Fe6Co2PtNi3 [Pm], +2.4% biaxial strain in the (001) plane, other dimensions held; SevenNet-0 (machine-learned potential); strain energy: 16.27 meV per atom; average in-plane stress (tensile positive): 8.755 GPa
BaSrTi<sub>2</sub>O<sub>6</sub> [P4/mmm, #123], [110], [001] shear strain component = +3%; vdW-DF-cx (remark: doubtful); hole effective mass m<sub>h</sub>* harmonically averaged over directions: 1.157 m₀
Au<sub>3</sub>In<sub>3</sub>N<sub>2</sub>Sb<sub>2</sub> [P4mm, #99]; GGA-PBEsol; enthalpy of formation: 0.46 eV per atom
PbTi<sub>2</sub>HfO<sub>6</sub> [P4/mmm, #123], at the lattice parameters of BaTi<sub>2</sub>HfO<sub>6</sub>; AM05; average DOS within approximately ±0.2 eV of the Fermi level: 0.613 states/eV per atom
berlinite AlPO<sub>4</sub> [P3<sub>2</sub>21, #154], [0001], [11-20] shear strain component = +4.5%; GGA-PBE; strain energy: 3.488 meV per atom; shearing stress: 1.760 GPa
AgAu<sub>4</sub>Sn [P-6m2, #187]; revTPSS (remark: doubtful: it includes the strain energy of another functional's geometry); enthalpy of formation: -0.06 eV per atom
Ga<sub>2</sub>PAs [P3m1, #156]; r2SCAN+D3(BJ); theoretical direct band gap: 1.338 eV; vs experimental value: GaP0.5As0.5 (alloy, F-43m): smallest direct gap = 2.04 eV (polycrystal, 1e+17 carriers per cm³, 300 K, electroreflectance)
rock-salt SnAs [Fm-3m]; r²SCAN; enthalpy of formation: -0.06 eV per atom
GaAlS3 [Cc]; GGA-PBEsol; average volume per atom: 21.3 Å3/atom
La<sub>2</sub>Si<sub>2</sub>O<sub>7</sub> [P2<sub>1</sub>/m, #11]; MACE-MPA-0+D3(BJ) (machine-learned potential); enthalpy of formation: -3.45 eV per atom
Fe<sub>2</sub>IrPd [P4/mmm, #123], +0.8% equibiaxial strain in (001); GGA-PBE; max. atomic spin moment m<sub>s</sub>: 2.896 μ_B; strain energy: 1.333 meV per atom; average in-plane stress (tensile positive): 1.852 GPa
Ge<sub>3</sub>Si [P6<sub>3</sub>mc, #186], [0001], [1-100] shear strain component = +3%; GFN1-xTB (tight binding) (remark: without LO-TO splitting); highest Γ-point phonon frequency: 326 1/cm